DFT results

| Crystal | Symmetry | Functional | Lowest optical phonon frequency at Γ (imaginary shown as negative) [cm^-1] |
|---|---|---|---|
| MoPtTi | Cmmm | PBEsol | 81.77 |